Simulation summary

- triclinic CuNi2O6Te (space group P1): r2SCAN+U net magnetization 0.10 μ_B/atom
- trigonal ErO8RbS2 (space group P-3): HSE06 (remark: 4f levels left out) calculated minimum direct energy gap 7.68 eV
- trigonal IrPtSn2 (space group P-3m1): r2SCAN Ir 5d orbital occupancy per atom 8.2, E_F-referenced center of mass of the occupied Ir 5d partial DOS -2.72 eV, Pt 5d orbital occupancy per atom 9.0, E_F-referenced center of mass of the occupied Pt 5d partial DOS -3.73 eV, Sn 5s orbital occupancy per atom 1.4, E_F-referenced center of mass of the occupied Sn 5s partial DOS -7.84 eV
- CaAl2(NH2)8 (space group Pc): r2SCAN+rVV10 first-neighbor distance r(N–H) 1.01 Å, first-neighbor distance r(Al–N) 1.85 Å, first-neighbor distance r(Ca–N) 2.52 Å
- Fr2ZnF4 (space group I4/mmm): r2SCAN m_h* (ab plane) 3.0 m₀
- trigonal BaMoO6Pd (space group P312): r2SCAN mean Bader effective charge Q_B of Ba 1.72 e, mean Bader effective charge Q_B of Pd 1.53 e, mean Bader effective charge Q_B of Mo 2.84 e, mean Bader effective charge Q_B of O -1.01 e
- MgAu6Ge (space group I4/mmm): r2SCAN Ge quadrupolar coupling magnitude 15.5 MHz, highest Ge NQR frequency 2.58 MHz
- monoclinic CuSe2Zn (space group Cm): r2SCAN Cu 3d projected DOS at the Fermi level (states/eV per Cu atom) 0.65, Zn 3d projected DOS at the Fermi level (states/eV per Zn atom) 0.025, Se 4p projected DOS at the Fermi level (states/eV per Se atom) 0.66
- orthorhombic CoSn6Yb3 (space group Cmcm): r2SCAN ρλ product along the least favorable axis 37.5 ×10⁻¹⁶ Ω m²
- monoclinic NiPdS4 (space group C2/c): HSE06 calculated minimum direct energy gap 1.34 eV, calculated band gap including spin-orbit coupling 1.12 eV, calculated smallest same-k valence-to-conduction gap with SOC 1.34 eV
- trigonal Sc3Zn8Zr (space group P3m1): r2SCAN density of states at the Fermi energy 0.57 per eV per atom
- orthorhombic FeKNa2O3 (space group Pnma): r2SCAN+U mean Bader effective charge Q_B of K 0.81 e, mean Bader effective charge Q_B of Na 0.86 e, mean Bader effective charge Q_B of Fe 1.69 e, mean Bader effective charge Q_B of O -1.40 e
- monoclinic As3Ge2TeY6 (space group C2/m): r2SCAN+rVV10 real part of the dielectric function at 633 nm 4.6, Im(ε) at 633 nm 8.9
- K2PuI4Br2 (space group C2/m): r2SCAN+U main component V_zz of the EFG tensor at K -0.97 ×10²¹ V/m², electric field gradient asymmetry η at the potassium nucleus 0.15, K quadrupolar coupling magnitude 1.41 MHz, highest K NQR frequency 0.706 MHz, main component V_zz of the EFG tensor at I 17.2 ×10²¹ V/m², electric field gradient asymmetry η at the iodine nucleus 0.43
- triclinic C12H11ClO4S (space group P-1): r2SCAN+rVV10 shifted to the HSE06 gap direct absorption onset at α = 1 μm⁻¹ 4.43 eV, calculated offset of the absorption onset above the band gap 0.12 eV, direct absorption onset at α = 10 μm⁻¹ 4.73 eV, α_dir(589 nm) 0.00 per μm, ideal solar conversion efficiency of a 0.5 micron thick PV cell without phonon-assisted absorption 0.0 %
- Ba2YFeO5 (space group P21/c): r2SCAN+U m_e* at 14° from the ab-plane normal 42 m₀